Calculated properties

ScOI (space group Pmmn)
functional: rev-vdW-DF2
net spin moment: 0.00 μB per atom

Si2O3 (space group R-3c)
functional: DFT-HSE06
net spin moment: 0.00 μB per atom